Calculated properties

Within r2SCAN, ScNbMoGa [P4mm] (+0.5% equibiaxial strain in (110)) (remark: without LO-TO splitting) is found to have a highest phonon wavenumber at q = 0 (without LO–TO splitting) of 267 cm⁻¹.
Within r2SCAN, MoRu3Ge2 [P4/mmm] (remark: without LO-TO splitting) is found to have a highest phonon wavenumber at q = 0 (without LO–TO splitting) of 263 cm⁻¹.
Within PET-MAD-S 1.6 (machine-learned potential), W3Ge5As [C2] (fixed Ta3Ge5As cell) (remark: without LO-TO splitting) is found to have a highest phonon wavenumber at q = 0 (without LO–TO splitting) of 246 cm⁻¹.
Within SG4, Nb7Pt [P4/mmm] (remark: without LO-TO splitting) is found to have a highest phonon wavenumber at q = 0 (without LO–TO splitting) of 251 cm⁻¹.
Within PBEsol, CsK2BiF6 [R3] (at 3 GPa) (remark: without LO-TO splitting) is found to have a highest phonon wavenumber at q = 0 (without LO–TO splitting) of 432 cm⁻¹.
FrLaO2 [P63/mmc] (on the lattice of FrYO2) was studied in r2SCAN+D3(BJ)-ATM (remark: without LO-TO splitting), where its highest phonon wavenumber at q = 0 (without LO–TO splitting) equals 496 cm⁻¹.
ZrTiTa2Mo6 [Amm2] was studied in PBEsol (remark: without LO-TO splitting), where its highest phonon wavenumber at q = 0 (without LO–TO splitting) equals 281 cm⁻¹.
MgVSi [P4/nmm] (at a pressure of 4 GPa) was studied in PBEsol (remark: without LO-TO splitting), where its highest phonon wavenumber at q = 0 (without LO–TO splitting) equals 384 cm⁻¹.
HfSn2S5Se [Cm] (-1.5% [001] uniaxial strain) was studied in rVV10 (remark: without LO-TO splitting), where its highest phonon wavenumber at q = 0 (without LO–TO splitting) equals 310 cm⁻¹.
PtPdPb4 [P4/mmm] was studied in PBEsol (remark: without LO-TO splitting), where its highest phonon wavenumber at q = 0 (without LO–TO splitting) equals 122 cm⁻¹.
BaLaAuO4 [I4mm] was studied in HSE06 (remark: without LO-TO splitting), where its highest phonon wavenumber at q = 0 (without LO–TO splitting) equals 731 cm⁻¹.
K2Li2PtO4 [C2/m] (uniaxially strained by +1% along [001], zero transverse strain) was studied in r2SCAN (remark: without LO-TO splitting), where its highest phonon wavenumber at q = 0 (without LO–TO splitting) equals 708 cm⁻¹.
Within PBEsol+D3(BJ), In2Ga2PAs3 [P3m1] (remark: without LO-TO splitting) is found to have a highest phonon wavenumber at q = 0 (without LO–TO splitting) of 334 cm⁻¹.
Within r2SCAN, Ta4Cr [R-3m] (remark: without LO-TO splitting) is found to have a highest phonon wavenumber at q = 0 (without LO–TO splitting) of 227 cm⁻¹.
In2CdF4 [I4/mmm] was studied in vdW-DF2 (remark: without LO-TO splitting), where its highest phonon wavenumber at q = 0 (without LO–TO splitting) equals 338 cm⁻¹.
Within r2SCAN+D3(BJ), LiAlTe2O8 [C2/m] (remark: without LO-TO splitting) is found to have a highest phonon wavenumber at q = 0 (without LO–TO splitting) of 873 cm⁻¹.